Simulation summary

According to r2SCAN+rVV10, the band of the antisymmetric W-C stretch of C bonded to O and three W (mixed with the skeletal bend at C bonded to O and three W; the lower in wavenumber of 2 such; one mode per cell) at the reacting site after the step Mo(CO)6 → Mo(CO)5* + CO* on clean W(110) (1.1 nm² cell) (remark: the product may have lower forms) has a mean bond length ⟨r⟩ of the stretching bonds of 2.356 angstrom, a Cartesian force constant of the bonded pair projected onto the bond axis of 4.0 eV/Å² and a contribution of the assigned motion to the band of 38 %.
According to r2SCAN on r2SCAN+rVV10 geometries, the reaction Zn-O + H2 → Zn-H + H-O of one molecule with one Zn-O bond in amorphous phase of ZnSnO$_{3}$ (at one 2.06 Å bond picked as typical, with the attacked Zn bonded to 5 O, and the leaving O to 2 Sn and 2 Zn at angles of 104°, 109° and 110° to the bond) (remark: the same calculation in r2SCAN+rVV10 missed its lab check on reaction energies; a learned potential made the glass; the search is unsure in glasses with a metal; reducing the cations instead may be far more favourable; the attacked bond doesn't fully break) has an energy of the product minus that of the free molecule plus the empty glass of 1.47 eV.
At the r2SCAN+rVV10//rev-vdW-DF2 level, the reaction Co(tmeda)* → Co* + tmeda* on Co/Si-terminated CoSi2(110) (tmeda: tetramethylethylenediamine) (remark: the same calculation in rev-vdW-DF2 missed its lab check; the saddle is mainly another motion than the bond's breaking) shows an intrinsic activation energy of the surface step, from the adsorbed reactant of 0.49 eV.
At the ωB97M-V//ωB97X-D3(BJ) level, gaseous MoClF3 (remark: the singlet is spin-contaminated, so the true gap may be twice this) shows an energy of the singlet state with respect to the triplet state of 37.1 kJ mol⁻¹.